Computed values

r2SCAN run on CaPtSb (Pnma, No. 62) finished: mean ε2 of the transitions between bands from 800 to 2500 nm = 18.4, mean absorption of a small sphere in water from 700 to 1350 nm = 9.5 μm² per μm³, mean absorption of a small sphere in water from 400 to 700 nm = 15.2 μm² per μm³